Calculated properties

AsB2N(010) slab in C2/m, 5.3 Å thick layer by DFT (PBEsol) => electron affinity (EA) 5.08 eV
In5N2P3(100) slab in Imm2, 3.9 Å thick layer by DFT (PBE) => electron affinity (EA) 3.89 eV
AgCuS(010) slab in Pnma, 5.9 Å thick layer by DFT (PBEsol) => electron affinity (EA) 3.99 eV
AlSe in C2/m, 2D sheet, 1 monolayer by rev-vdW-DF2 => electron affinity (EA) 3.70 eV
AlN(11-20) slab, 9.4 Å thick layer by HSE06@PBE => electron affinity (EA) 2.53 eV; vs experiment: AlN (wurtzite, P63mc): electron affinity 1.9 eV (298 K)
R8 Ge(10-10) slab in R-3, 9.3 Å film with H-terminated surfaces by RPBE => electron affinity (EA) 3.87 eV
MgO2Sr(001) slab in Pnma, 16.3 Å thick layer by DFT (PBEsol) => electron affinity (EA) 2.67 eV
BiITe, silicon substituting for bismuth in a sheet, doped with 8.33% silicon, biaxially strained in-plane by +0.75% by hybrid DFT (HSE06) (remark: doubtful) => electron affinity (EA) 4.76 eV
rock-salt ClCs(001) slab in Fm-3m, 3.5 Å thick layer by DFT (PBEsol) => electron affinity (EA) 1.17 eV
BGaP2(11-20) slab in R3m, 7.0 Å thick layer by DFT (PBE) => electron affinity (EA) 4.46 eV
corundum-type In2S3(10-11) slab, 8.2 Å thick layer by DFT (PBE) => electron affinity (EA) 5.28 eV
As2Te3 in C2/m, sheet, 3 layers by HSE06@PBE => electron affinity (EA) 4.10 eV